A pair made of zirconium at the aluminum position and carbon at the nitrogen position in wurtzite AlN (charge -1, spin 1/2, about Cs symmetry, nucleus: C with 3 Al at 1.89 to 1.91 Å and 1 Zr at 2.14 Å, part of the defect, 2.14 Å from the atom with the most spin) was studied in r2SCAN on HSE06 geometries (remark: rough, as it's sensitive to the k-mesh; in a test radical the isotropic part was over 25% off the all-electron value), where its ¹³C isotropic hyperfine parameter a_iso equals -3.56 MHz and its anisotropic ¹³C HFC A_aniso (A∥ = A_iso + 2A_aniso) equals 1.62 MHz.
Within r²SCAN, a pair made of a vacancy on the nitrogen sublattice and boron at the gallium position in alpha-GaN (total magnetic moment 1 μB for q = +2 and 0 μB for q = +1, metastable configuration at q = +1) (remark: one charge is never the lowest (negative U); such energies were too low in their lab check) is found to have a vertical PL energy, conduction band electron captured by the defect at q = +2 of 1.28 eV and a vertical photoionization energy for hole emission from charge state +2 of 1.08 eV.
Within r²SCAN, a Ga atom (bonded to 4 O; 3.56 Å from the defect) at an O vacancy with one H 2.1 Å away (charge -1; as H on metal; the missing O was bonded to 1 In, 1 Ga and 1 Zn; the metals nearest to the vacant site are Zn at 1.5 Å, Ga at 1.6 Å, In at 2.4 Å, Ga at 3.1 Å and Zn at 3.3 Å) in amorphous In-Ga-Zn oxide (In:Ga:Zn = 1:3:2) (remark: such values missed their lab check; a learned potential made the glass; the structure isn't a minimum in HSE06; metals trap two of the electrons, and in HSE06 such forms are almost never as stable as charge +1) is found to have a C_Q(⁷¹Ga) of -8.3 MHz and a quadrupole asymmetry parameter η of 0.32.
Within r2SCAN-D4/SMD//B3LYP-D4, the aqueous oxidation of the Ge-Ge bond of Ge(GeH3)2(OH)-GeH3 (a cluster model of germanium) by H2O2 (3 further explicit waters, etchant at 1 mol/L, one-step oxidation) (remark: this method missed its lab check; the change with temperature is unreliable; another saddle is lower in this method; ωB97M-V's barriers for Ge and SiGe are far above those from measured etch rates) is found to have a base-10 logarithm of the per-bond Eyring rate in s⁻¹ at 80 °C and an etchant concentration of 1 mol L⁻¹ of -5.1.
An O atom (in C2H6InO; bonded to C and In; accepting an H bond from O) of the adsorbed product of the step O-InMe2* + H2O2 → O-InMe(OMe)* + H2O (earlier: InMe3 binds at O-H and loses Me as CH4) on surface-hydroxylated bixbyite-structured In2O3(111) bearing 3.4 bridge-bonded OH per nm² (θ = 0.56 nm⁻²) was studied in r2SCAN ΔSCF on r2SCAN+rVV10 geometries (remark: not checked against measurements; the product may have lower forms), where its BE(O 1s) − BE(O 1s of O bonded to H and O in gaseous H2O2) equals -5.53 eV, its initial-state term of the O 1s core-level binding-energy shift relative to O with H and O neighbours in gaseous H2O2 equals -2.79 eV and its final-state (core-hole screening) contribution to ΔEB(O 1s), ref. O bonded to H and O in gaseous H2O2 equals -2.74 eV.
Within HSE06 on r2SCAN+rVV10 geometries, strontium and silicon co-doped zinc blende AlN, 12.5 at.% Sr and 12.5 at.% Si on the cation sublattice (stress-free, Al36Sr6Si6N48 SQS supercell, one configuration) (remark: not checked against measurements) is found to have an E − Ewz of 32.6 meV per formula unit.
an extra Ga atom in amorphous W39Si23N38 (relaxed from the largest voids, mean over sites) was studied in r²SCAN (remark: a learned potential made the glass), where its net Bader charge on Ga at the saddle point of the lowest-barrier jump equals 0.67 e, its V_Bader(Ga) at the lowest-barrier saddle point equals 13.7 Å^3, its local magnetic moment of Ga at the transition state of the lowest-barrier jump equals 0 Bohr magnetons and its distance between Ga and the closest neighboring atom at the saddle point of the lowest-barrier jump equals 1.96 Å.
An O atom (neighbours Ga at 1.85 Å (which has 4 O), Zn at 1.93 Å (5 O), Zn at 1.93 Å (4 O)) in In-Ga-Zn oxide (amorphous, 1:1:4 metal atomic ratio) (defect-free quenched configuration #5, spectral broadening 1 eV, measured ZnO peak used as the energy calibration standard) was studied in LAK with a full core hole on r2SCAN geometries (remark: such values missed their lab check; a learned potential made the glass), where its O K-edge XANES onset energy at σ = 0.25 Mb equals 532.32 eV, its O K-edge XAS centroid (528–548 eV) equals 538.39 eV, its O K-edge XAS peak position (1st of 3 peaks) equals 534.5 eV, its photon energy of O K-edge absorption peak 2 of 3 equals 540.1 eV and its hν at O K-edge XAS peak 3 of 3 equals 545.5 eV.